Simulation summary

Formula & Symmetry & Case & Functional & Remark & Result \\
\hline
Pb4Te3Se & Pm-3m & - & HSE06 & - & formation energy -0.5 eV/atom \\
Ga5N3As2 & C2 & - & r²SCAN & - & computed smallest direct gap 0.903 eV \\
Ti2Rh2Co2ZnAl & P-4m2 & - & HSE03 & - & computed band gap 0.0 eV \\
MgAg2MnO4 & P2/m & -2.25% biaxial strain in (001), no Poisson relaxation & PBEsol+DMFT & - & largest lasting moment of a d shell in the paramagnet 2.964 μB; largest instantaneous moment of a d shell 3.157 μB \\
Ti4Pd3Au & Pm & - & r²SCAN & - & formation energy -0.5 eV/atom \\
HfVSn2S8 & P3m1 & biaxial ε_∥ = -0.5%, (0001) plane & rev-vdW-DF2 & - & density of states within about 0.4 eV of the Fermi level 0.251 states/eV per atom; spin polarisation near the Fermi level 73.42 %; largest spin moment on one atom 1.142 μB; energy relative to the unstrained cell 0.490 meV/atom; mean in-plane stress, positive in tension -0.751 GPa \\
YCuSTe & R-3m & - & r2SCAN+rVV10 & - & hole mass (harmonic mean over directions) 0.240 m_e \\
MgCuGaTe3 & Cm & at the lattice parameters of MgCuInTe3 & HSE06 & - & computed band gap 1.0 eV \\
MgZrAg & P4/nmm & - & PET-OMat-S (machine-learned potential) & - & lowest optical phonon at the zone centre (negative if imaginary) 71.89 cm⁻¹ \\
sodium indate & R-3m & -2.4% uniaxial deformation along [1-100] & HSE06 & - & volume 12 Å³/atom \\
Zn2Hg2STe3 & R3m & - & SevenNet-l3i5 (machine-learned potential) & - & lowest optical phonon at the zone centre (negative if imaginary) 20.59 cm⁻¹ \\
La2NiZnO6 & C2/m & - & vdW-DF-cx & doubtful & hole mass (harmonic mean over directions) 3.275 m_e \\